Within DFT (r2SCAN), Mn2Co2HfZrSi4 [C222] is found to have a mass per unit volume of 7.437 g/cc, an average nearest-neighbor distance of 2.371 Å, a unit-cell edge length a of 5.440 Å, a b lattice parameter of 9.202 Å, a c of 5.440 Å and an average distance from Co to its 4 nearest neighbors of 2.223 Å.

Nb2MoAlC2 [P63mc] was studied in MS2, where its electronic DOS in a window of about ±0.4 eV centered on the Fermi energy equals 0.402 states/eV per atom.

SnPb3Se3Te [R3m] was studied in mBEEF, where its V/N equals 35.2 A^3/atom.

Within hybrid DFT (HSE06), LaAg₂Pt₃ [Cmmm] (lattice fixed to that of LaRh₂Pt₃) is found to have an electronic DOS in a window of about ±0.2 eV centered on the Fermi energy of 0.333 states/eV per atom.

Within rSCAN, ordered InP₀.₅Sb₀.₅ [Cm] (remark: doubtful: it includes the strain energy of another functional's geometry) is found to have an E_form of -0.28 eV atom⁻¹.

Within DFT (r2SCAN), CaZn₃SeTe₃ [R3m] (remark: without LO-TO splitting) is found to have a highest optical phonon frequency at Γ of 233 cm⁻¹.

Within hybrid DFT (HSE06), Pd [R-3m] is found to have an electronic DOS in a window of about ±0.2 eV centered on the Fermi energy of 1.710 states/eV per atom and an average v_F of 2.987 10⁵ m/s.

Within DFT (PBEsol), V₃Al [Pm3̄n] (-0.75% axial strain in the [110] direction) is found to have a net magnetization of 0.00 μB/atom.

Within r²SCAN+D3(BJ), HfZrSe₃Te [P3m1] is found to have an E_form of -1.42 eV atom⁻¹.

VPd₂Ag [P4/mmm] was studied in DFT-LDA, where its electronic DOS in a window of about ±0.2 eV centered on the Fermi energy equals 0.904 states/eV per atom and its average v_F equals 3.565 10⁵ m/s.

Within hybrid DFT (HSE06), TiZrMoSi₆ [P2] is found to have a computed E_g of 0.00 eV.

PdNi₂AgSn₂ [Cmmm] ((100) plane strained biaxially by +0.8%) was studied in DFT (PBEsol) (remark: without LO-TO splitting), where its highest optical phonon frequency at Γ equals 241 cm⁻¹.

SiO2 [Cc] was studied in DFT (r2SCAN), where its distance from silicon to the closest atom in its first coordination shell equals 1.603 Å and its d_max from Si to its first coordination shell equals 1.614 Å.

Within DFT (PBEsol), W₂SiP [P4mm] is found to have a resistivity ρ at 300 K of 12.0 μΩ-cm.

KRbNaBiF₆ [F4̄3m] was studied in hybrid DFT (HSE06), where its lowest q = 0 optical phonon frequency ν_opt (minus sign if imaginary) equals -86.37 cm⁻¹.

Within DFT (r2SCAN), NaLi₂BiBr₆ [R3̄] ((0001) plane strained biaxially by +0.75%) (remark: without LO-TO splitting) is found to have a highest optical phonon frequency at Γ of 246 cm⁻¹.